When Mg$_{2}$Cd$_{3}$AuCu$_{2}$ [C222] is calculated with r2SCAN, the volume is 17 Å³/atom. When Ta3Ti3Ir2 [R32] is calculated with r²SCAN+rVV10, the volume is 16 Å³/atom. We ran PBEsol+DMFT on MnNi$_{2}$ [C2/m] (+2.25% uniaxial strain along [010], other dimensions held) and found that its largest lasting moment of a d shell in the paramagnet is 3.367 μB and its largest instantaneous moment of a d shell is 3.567 μB. When MnRuGe [P6$_{3}$/mmc] is calculated with LDA (remark: without LO-TO splitting), the highest zone-center phonon frequency is 285 cm-1. We ran PET-OMat-S (machine-learned potential) on Y$_{3}$Sc$_{2}$SiTe$_{5}$ [C2/m] (+0.8% biaxial strain in the (010) plane) and found that its volume is 30 Å³/atom. When Na$_{2}$MnSiSe$_{4}$ [P$\bar{4}$] (+1% biaxial strain in the (100) plane) is calculated with TASK, the largest spin moment on one atom is 4.479 μB. When PdNi$_{7}$ [P$\bar{6}$m2] is calculated with MACE-MPA-0 (machine-learned potential), the formation energy is 0.0 eV/atom. When Ba$_{2}$Fe$_{2}$O$_{7}$ [Fd$\bar{3}$m] is calculated with PBEsol, the density of states within about 0.4 eV of the Fermi level is 0.536 states/eV per atom, the spin polarisation near the Fermi level is 7.31 % and the largest spin moment on one atom is 2.285 μB.